Computed values

crystal; case; functional; remark; workfunction [eV]
ordered In0.5Ga0.5Se0.5Te0.5; V_In^0 center in a sheet, supercell size: 36 atoms; r2SCAN+rVV10; doubtful; 5.26